DFT results

When NaInTe2 [I4/mcm] is calculated with HSE06, the calculated direct gap Eg^dir is 1.59 eV and the calculated density is 5.17 g/cm3.

When In4Se5S [Imma] is calculated with HSE06, the calculated direct gap Eg^dir is 1.24 eV.

We ran HSE06 on F₇NaY₂ [R3̄m, No. 166] and found that its calculated direct gap Eg^dir is 9.39 eV.

We ran HSE06 on AgLuS₂ [P3m1, No. 156] and found that its calculated direct gap Eg^dir is 3.13 eV, its calculated density is 6.32 g/cm3 and its decomposition energy (negative if stable) is -23 meV per atom.